Computed values

With r²SCAN, we obtain for an In atom (bonded to 6 O; 3.31 Å from the defect) at interstitial H (charge -1; as a hydroxyl; nearest metals In at 2.6 Å, In at 2.6 Å, In at 3.2 Å, Ga at 3.2 Å and In at 3.3 Å) in amorphous In-Ga oxide (In:Ga = 3:1) (remark: such values missed their lab check, which had only other elements; a learned potential made the glass; it may ionize in a larger cell; metals trap two of the electrons, and in HSE06 such forms are almost never as stable as charge +1) an indium-115 quadrupolar coupling C_Q of 149 MHz and an EFG tensor asymmetry of 0.47.